CdInGaSnAs4 [I-4] was studied in DFT-HSE06, where its ΔEf equals -0.30 eV/atom.

Within DFT-r2SCAN, monoclinic ordered Hf0.5Ti0.5O2 [P2/c] is found to have a computed minimum direct band gap of 3.353 eV.

Within r²SCAN-L, orthorhombic Ga2BAs2Sb [Imm2] is found to have an orientationally averaged effective hole mass (harmonic average) of 0.133 mₑ.

Within HSE06+BSE, Li2CO3 [P63/mcm] is found to have an electron–hole binding energy of the lowest direct excitonic state of 2.784 eV and an index of refraction at 589 nm (excitons included) of 1.723. Measurements on Li2CO3 (monoclinic, C2/c) find a refractive index of 1.43 (at 589 nm, lower of two listed values).

cubic CuIn2 [Fm-3m] was studied in DFT-r2SCAN, where its crystal density equals 7.811 g/cm3, its average nearest-neighbor distance equals 2.725 Å, its lattice constant a equals 6.294 Å and its average distance from the Cu site to its 8 nearest neighbors equals 2.725 Å.

TaRhFe [P63/mmc] was studied in DFT-HSE06 (remark: without LO-TO splitting), where its highest-frequency Γ mode without LO–TO splitting equals 295 cm-1.

Within DFT-PBEsol, hexagonal AgAuAl2O4 [P-6m2] (+1% strain applied along the [0001] axis) is found to have a wavenumber of the lowest-lying optical phonon at the Brillouin zone centre (negative if imaginary) of 59.77 cm-1, an average κL at 300 K of 34.22 W/m·K, a lattice thermal conductivity κ⊥ (normal to c) at 300 K of 39.72 W/m·K, a lattice thermal conductivity κL along c at 300 K of 23.21 W/m·K and a directionally averaged lattice thermal conductivity at 300 K without isotope scattering of 34.45 W/m·K.

orthorhombic BaNiSO [Cmcm] was studied in DFT-r2SCAN, where its ΔEf equals -1.64 eV/atom.

hexagonal Ir2B3 [P63/mmc] was studied in DFT-PBEsol (remark: without LO-TO splitting), where its highest-frequency Γ mode without LO–TO splitting equals 671 cm-1.

TaPd [P4/mmm] was studied in AM05, where its mean atomic volume equals 15.7 Å3/atom.

Within DFT-r2SCAN, tetragonal AgTi2As3 [P-4m2] is found to have a mean atomic volume of 17.3 Å3/atom.

Within AM05, tetragonal TiPtAuAg [I-4m2] is found to have a ΔEf of -0.40 eV/atom.

Within G0W0+BSE, cubic Rb2LiSbCl6 [Fm-3m] is found to have an electron–hole binding energy of the lowest direct excitonic state of 0.686 eV, an energy of the lowest optically active exciton of 4.581 eV and an index of refraction at 589 nm (excitons included) of 1.929.

rhombohedral ordered In0.2Ga0.8P0.6As0.4 [R3m] (+0.5% strain applied along the [11-20] axis) was studied in SevenNet-0+D3(BJ) (machine-learned potential) (remark: without LO-TO splitting), where its highest-frequency Γ mode without LO–TO splitting equals 357 cm-1.

tetragonal Pb4CGe3 [P-4m2] was studied in HSE12 (remark: without LO-TO splitting), where its highest-frequency Γ mode without LO–TO splitting equals 421 cm-1.

monoclinic YBi3S4Se2 [Pm] was studied in r²SCAN+D3(BJ), where its ΔEf equals -0.92 eV/atom.